First-principles data

Within r2SCAN, Sc6PdSi2 (space group P-62m, No. 189) is found to have a cell volume per atom of 20.5 A^3/atom.
Within PET-OMat-S (machine-learned potential), the (110) surface plane of Pb4GeTe5 (space group I4, No. 79) (d_slab = 14.2 Å) is found to have a surface formation energy of 0.21 J/m2.
A neutral Au vacancy (14-fold site) in BaAu8Cu4 (space group C2/m, No. 12) (periodic cell with 26 atoms) was studied in HSE06, where its electronic density of states near the Fermi level (within about 0.4 eV) equals 0.206 states/eV per atom.
vanadium oxydifluoride (VOF2) (space group Cc, No. 9) was studied in HISS, where its theoretical E_gap (HOMO-LUMO) equals 4.712 eV and its largest local magnetic moment (spin contribution) equals 0.805 Bohr magnetons.
Within PBEsol+D3(BJ), Mg2Si3O8 (space group C2/m, No. 12) is found to have a theoretical E_gap of 5.38 eV.
Within MACE-MPA-0 (machine-learned potential), a Si-for-Bi substitution in BaBi3 (space group Pm-3m, No. 221) (1-in-24 replacement) (remark: doubtful: the cell's symmetry or starting geometry may have kept it from a lower structure) is found to have a ΔE_sub of 1.42 eV.
A neutral Nb-on-Ta antisite defect (site 2 of 2) in Ta2Nb3VC3 (space group P3m1, No. 156) (periodic cell with 36 atoms) was studied in HSE06, where its electronic density of states near the Fermi level (within about 0.4 eV) equals 0.271 states/eV per atom.
Within HSE06, CuAgIn2Sb2S8 (space group Imm2, No. 44) is found to have a ΔEf of -0.35 eV/atom.